DFT results

[LDA on r²SCAN+rVV10 geometries] a free-standing (-111) film of 6 cation layers cut from monoclinic (P21/c) ZrO2, bare, doped with 1 Ti for Zr per 44 Å² cell, dopants in the outermost cation layer (remark: the same calculation in r2SCAN+rVV10 missed its lab check): E_seg (vs. middle of the film, negative = favorable) = -0.170 eV per Ti
[r²SCAN+rVV10] isolated slab with 6 metal-atom layers built from bulk ferroelectric Pca21 Hf0.5Zr0.5O2 in the (100) orientation, polar axis c, Hf and Zr in alternate planes, 1×2 cell, bare, doped with 1 Ti for Hf per 51 Å² cell, dopants in the second cation layer at the face with the lower vacuum level before doping (remark: this method missed its lab check; the doped film is only metastable with the dopants in the middle): E_seg (vs. middle of the film, negative = favorable) = -0.024 eV per Ti
[PBEsol on r²SCAN+rVV10 geometries] slab model of the monoclinic HfO2 (-111) surface (P21/c, free-standing, 6 cation layers), bare, doped with 1 Ti for Hf per 44 Å² cell, dopants in the second cation layer (remark: the same calculation in r2SCAN+rVV10 missed its lab check): E_seg (vs. middle of the film, negative = favorable) = 0.017 eV per Ti